When a (111)-oriented surface of Ba2AuBi (space group Fm-3m, no. 225) is calculated with the study of adsorption in HSE06+D4 (starting from r2SCAN+rVV10's structures), the adsorption energy of O by HSE06+D4 is 0.41 eV, the adsorption energy of S by HSE06+D4 is -1.80 eV and the adsorption energy of O less that of S by HSE06+D4 is 2.21 eV. We ran the study of adsorption in HSE06+D4 (starting from r2SCAN+rVV10's structures) on the (110) surface of Ag2HgGeTe4 (space group I-4) and found that its adsorption energy of O by HSE06+D4 is 1.64 eV, its adsorption energy of S by HSE06+D4 is 0.37 eV and its adsorption energy of O less that of S by HSE06+D4 is 1.27 eV. We ran the study of adsorption in HSE06+D4 (starting from r2SCAN's structures) on a (100)-oriented surface of BaAg2SiTe4 (space group I-42m, no. 121) and found that its adsorption energy of O by HSE06+D4 is 0.71 eV, its adsorption energy of S by HSE06+D4 is 0.08 eV and its adsorption energy of O less that of S by HSE06+D4 is 0.63 eV. We ran the study of adsorption in HSE06+D4 (starting from r2SCAN's structures) on a (011)-oriented surface of MgNiTi3SnO10 (space group P2/m, no. 10) (slab: large) and found that its adsorption energy of O by HSE06+D4 is 3.02 eV. When the (101) surface of Cu4AgAu3 (space group I4/mmm) is calculated with the study of adsorption in HSE06+D4 (starting from r2SCAN's structures), the adsorption energy of O by HSE06+D4 is 1.61 eV. We ran the study of adsorption in HSE06+D4 (starting from r2SCAN's structures) on a (010)-oriented surface of Sc2AlTe (space group Cmcm, no. 63) and found that its adsorption energy of O by HSE06+D4 is -0.02 eV. When a (105)-oriented surface of Hf3Ta2C5 (space group Immm, no. 71) is calculated with the study of adsorption in HSE06+D4 (starting from r2SCAN's structures), the adsorption energy of O by HSE06+D4 is 0.15 eV.